Simulation summary

1. Ba2HfO4 (space group I4/mmm), -0.5% biaxial strain in the (110) plane: DFT (PBEsol) strain energy per atom 0.676 meV/atom, mean biaxial stress (tension positive) -1.160 GPa
2. monoclinic ordered LiBa0.5Sr0.25Ca0.25Bi (space group C2/m, no. 12): DD-RSH-CAM calculated smallest direct gap 1.061 eV
3. ZrMoWO8 (space group Cm), +0.75% uniaxial strain along [010]: MS1 strain energy per atom 0.248 meV/atom, applied uniaxial stress (σ > 0 for tension) 0.663 GPa
4. monoclinic Ag3POSe3 (space group Cm, no. 8): hybrid DFT (HSE06) (remark: doubtful: it includes the strain energy of another functional's geometry) ΔEf -0.45 eV per atom
5. orthorhombic niobium molybdenum telluride (NbMoTe4) (space group Amm2, no. 38), +1.6% uniaxial strain along [100]: OFR2 electronic DOS in a window of about ±0.2 eV centered on the Fermi energy 0.568 states/eV per atom
6. orthorhombic Pt5Ga3 intermetallic (space group Pbam, no. 55), -3% uniaxial strain along [001]: hybrid DFT (HSE06) electronic DOS in a window of about ±0.4 eV centered on the Fermi energy 0.217 states/eV per atom, strain energy per atom 6.036 meV/atom, applied uniaxial stress (σ > 0 for tension) -4.064 GPa
7. tetragonal ZrPt2Ni intermetallic (space group I4/mmm, no. 139): PBEsol+DMFT maximum long-time d-shell magnetic moment in the paramagnetic phase 0.177 μB, max. d-shell μ_inst 1.013 μB, quasiparticle mass renormalization 1.324
8. monoclinic magnesium beryllium manganese telluride (MgBeMn2Te4) (space group Cm, no. 8), +3% uniaxial strain along [010]: DFT (PBEsol) cell parameter a 7.221 Å, b lattice parameter 4.408 Å, c-axis length 14.54 Å, D_calc 4.775 g cm⁻³, mean distance to the closest neighbouring atom 2.588 Å, minimum first-shell coordination distance d_min of Mg 2.726 Å